Computed values

| Compound | Symmetry | Case | Method | Result |
|---|---|---|---|---|
| Mn3Pb | P63/mmc | at 2 GPa | HSE | density of states within about 0.2 eV of the Fermi level 0.428 states/eV per atom; spin polarisation near the Fermi level -42.75 %; largest spin moment on one atom 4.331 μB |
| PbCa2NP | P4/mmm | - | GGA-PBEsol | density of states within about 0.2 eV of the Fermi level 0.226 states/eV per atom |
| W2CrMn | Fm-3m | on the lattice of Nb2CrMn | WC | density of states within about 0.2 eV of the Fermi level 0.920 states/eV per atom; mean Fermi velocity 2.991 10⁵ m/s; largest spin moment on one atom 0.000 μB |
| CdInLi₂ | F4̄3m | - | GGA-PBEsol | density of states within about 0.2 eV of the Fermi level 0.252 states/eV per atom; mean Fermi velocity 11.04 10⁵ m/s; shear modulus (Hill average) 24.01 GPa; Young's modulus (Hill average) 60.44 GPa; elastic constant C11 54.09 GPa; elastic constant C12 35.65 GPa |
| AgTl₅ | P4/mmm | - | r²SCAN | density of states within about 0.2 eV of the Fermi level 0.504 states/eV per atom; shear modulus (Hill average) 4.25 GPa; Young's modulus (Hill average) 12.25 GPa; elastic constant C11 38.92 GPa; elastic constant C12 33.30 GPa; elastic constant C13 32.74 GPa |
| Ti2TaIr | P42/mmc | - | BEEF-vdW | density of states within about 0.2 eV of the Fermi level 1.090 states/eV per atom; energy relative to the Ama2 structure 3.40 meV/atom |
| Ag₇Ge | Fm3̄m | - | GGA-PBEsol | density of states within about 0.2 eV of the Fermi level 0.271 states/eV per atom |
| Ge₂LaOs₂ | I4/mmm | same cell size and shape as PuOs₂Ge₂ | PBEsol+SOC | density of states within about 0.2 eV of the Fermi level 0.563 states/eV per atom |